Calculated properties

Calculations on SiF$_{4}$/IrSi(011) (b < a < c setting, Si-terminated) with 5.1 Cl/nm² preadsorbed (lateral cell area: 1.57 nm²) with rev-vdW-DF2 yield a r$_{max}$(F–Si), adsorbate-internal bonds of 1.58 Å.